An interstitial P atom (Pᵢ) in c-BN (charge +1) was studied in r²SCAN, where its dNN(P–B) equals 1.89 Å and its P–B stretching force constant for the nearest B atom equals 12.6 eV/Å².

An interstitial P atom (Pᵢ) in cubic BAs (charge -1) was studied in GGA-PBEsol (remark: from a small supercell, whose images affect the defect strongly), where its dNN(P–B) equals 1.87 Å, its P–B stretching force constant for the nearest B atom equals 14.0 eV/Å², its separation of phosphorus from its 2nd nearest neighbouring boron atom equals 1.92 Å, its k_stretch(P–B) for the 2nd closest B atom to P equals 11.3 eV/Å², its dNN(P–As) equals 2.12 Å and its P–As stretching force constant for the nearest As atom equals 18.2 eV/Å².

Within r²SCAN, zinc-blende BP is found to have a P-B bond length (4 nearest B atoms) of 1.96 Å and a spring constant along the P–B axis for each of the 4 nearest B atoms of 9.3 eV/Å².